Computed values

Task: estimate the r2SCAN+U result for LiMn2(PO4)2 (P1).
Answer: total magnetic moment per atom 0.7 Bohr magnetons per atom

Q: What does r²SCAN give for SrBiF6 (Cmme)?
A: The total magnetic moment per atom is 0.0 Bohr magnetons per atom.